First-principles data

r²SCAN, with a whole hole predicts that RuCuO2 (space group P21/m, no. 11) (element: O, hole: whole) has a first inflection point of the O K-edge with a full core hole of 530.6 eV, a full-core-hole first-peak position in O 1s XAS of 532.8 eV, an O K-edge XANES first-peak cross section (full core hole) of 1.617 Mb and an O K-edge XAS energy at maximum intensity, E_max (FCH) of 532.8 eV.
r²SCAN, with a whole hole gives Ga3OCl5 (space group P-1, no. 2) (element: O, hole: whole) a first inflection point of the O K-edge with a full core hole of 533.3 eV, a full-core-hole first-peak position in O 1s XAS of 533.8 eV, an O K-edge XANES first-peak cross section (full core hole) of 1.542 Mb and an O K-edge XAS energy at maximum intensity, E_max (FCH) of 536.8 eV.
r²SCAN, with a whole hole predicts that BaS2O6F2 (space group P-3m1, no. 164) (element: O, hole: whole) has a first inflection point of the O K-edge with a full core hole of 534.7 eV, a full-core-hole first-peak position in O 1s XAS of 535.2 eV, an O K-edge XANES first-peak cross section (full core hole) of 1.709 Mb and an O K-edge XAS energy at maximum intensity, E_max (FCH) of 535.2 eV.
r²SCAN, with a whole hole gives corundum-type Co2O3 (element: O, hole: whole) a first inflection point of the O K-edge with a full core hole of 530.6 eV, a full-core-hole first-peak position in O 1s XAS of 531.1 eV, an O K-edge XANES first-peak cross section (full core hole) of 1.550 Mb and an O K-edge XAS energy at maximum intensity, E_max (FCH) of 531.1 eV.
r²SCAN, with a whole hole gives CsW2NO2F14 (space group P-1, no. 2) (element: O, hole: whole) a first inflection point of the O K-edge with a full core hole of 535.2 eV, a full-core-hole first-peak position in O 1s XAS of 535.6 eV, an O K-edge XANES first-peak cross section (full core hole) of 4.744 Mb and an O K-edge XAS energy at maximum intensity, E_max (FCH) of 535.6 eV.
r²SCAN, with a whole hole gives BiNOF6 (space group P-1, no. 2) (element: O, hole: whole) a first inflection point of the O K-edge with a full core hole of 534.9 eV, a full-core-hole first-peak position in O 1s XAS of 535.3 eV, an O K-edge XANES first-peak cross section (full core hole) of 7.222 Mb and an O K-edge XAS energy at maximum intensity, E_max (FCH) of 535.3 eV.
r²SCAN, with a whole hole predicts that CuLi2PO4 (space group Pmn21, no. 31) (element: O, hole: whole) has a first inflection point of the O K-edge with a full core hole of 534.7 eV, a full-core-hole first-peak position in O 1s XAS of 537.0 eV, an O K-edge XANES first-peak cross section (full core hole) of 1.772 Mb and an O K-edge XAS energy at maximum intensity, E_max (FCH) of 537.0 eV.
r²SCAN, with a whole hole predicts that K4Hf2(O2)F10 (space group C2/m) (element: O, hole: whole) has a first inflection point of the O K-edge with a full core hole of 531.4 eV, a full-core-hole first-peak position in O 1s XAS of 531.7 eV, an O K-edge XANES first-peak cross section (full core hole) of 4.679 Mb and an O K-edge XAS energy at maximum intensity, E_max (FCH) of 531.7 eV.